First-principles data

- methylated amorphous SiO2 (a model of SiOCH), with 2.8 Si-CH3 and 1.4 OH per nm², reaction C4H7O2* + H2 → nPrCOOH + H* at a full inhibitor layer of butanoic acid (bound by nPrCOOH + OH* → C4H7O2* + H2O; 0.7 per nm²), 1.45 nm² cell, gas at 10 Pa: transition-state theory on optB88-vdW//r²SCAN+rVV10 (remark: r2SCAN+rVV10 missed its lab check on layers' densities and losses; one patch of a glass that a learned potential made; the slab may have a lower form) log10 of the net turnover frequency in s⁻¹ at 150 °C, neglecting competing reactions -15.7, log10 of the net turnover frequency in s⁻¹ at 250 °C, neglecting competing reactions -12.3, log10 of the net turnover frequency in s⁻¹ at 350 °C, neglecting competing reactions -10.0, log10 of the net turnover frequency in s⁻¹ at 450 °C, neglecting competing reactions -8.3
- hydroxylated wurtzite ZnO(0001), with 5.6 bridging OH per nm², reaction C6H6N* + H* → aniline at a full inhibitor layer of aniline (bound by aniline + OH* → C6H6N* + H2O; 4.9 per nm²), 1.44 nm² cell: transition-state theory on HSE06-D3(BJ)//r²SCAN+rVV10 (remark: r2SCAN+rVV10 missed its lab check on layers' densities and losses; the initial surface has a lower form; the loss may only thin the layer; the polar slab has an unscreened field) log10 of the net turnover frequency in s⁻¹ at 150 °C, neglecting competing reactions -9.2, log10 of the net turnover frequency in s⁻¹ at 250 °C, neglecting competing reactions -4.9, log10 of the net turnover frequency in s⁻¹ at 350 °C, neglecting competing reactions -2.0, log10 of the net turnover frequency in s⁻¹ at 450 °C, neglecting competing reactions 0.0
- OH-terminated amorphous HfO2 (6.7 OH nm⁻²), reaction [C4H4N]* + Hf(NMe2)4 → NMe2* + [C4H4N]Hf(NMe2)3 (Hf(NMe2)4 = tetrakis(dimethylamido)hafnium) at a full inhibitor layer of pyrrole (bound by pyrrole + OH* → C4H4N* + H2O; 3.3 per nm²), less one molecule per cell,, 1.19 nm² surface unit cell, gas-phase pressure of 10 Pa: transition-state theory on optB88-vdW//r²SCAN+rVV10 (remark: not checked against measurements; from a constrained structure, not a true saddle; one patch of a glass that a learned potential made; the products lie above the transition state; with estimated vibrations) log10 of the net turnover frequency in s⁻¹ at 150 °C, neglecting competing reactions -0.1, log10 of the net turnover frequency in s⁻¹ at 250 °C, neglecting competing reactions -0.8, log10 of the net turnover frequency in s⁻¹ at 350 °C, neglecting competing reactions -1.6
- bare tantalum(110), reaction HfCl4 → HfCl3* + Cl* at a full inhibitor layer of aniline (bound by aniline → C6H6N* + ½ H2; 2.4 per nm²), less one molecule per cell,, 1.23 nm² surface unit cell, gas-phase pressure of 10 Pa: transition-state theory on r²SCAN+rVV10 (remark: not checked against measurements; the product can fall back, so it assumes a further step that takes 1 s; with estimated vibrations) log10 of the net turnover frequency in s⁻¹ at 150 °C, neglecting competing reactions -5.4, log10 of the net turnover frequency in s⁻¹ at 250 °C, neglecting competing reactions -4.2, log10 of the net turnover frequency in s⁻¹ at 350 °C, neglecting competing reactions -3.4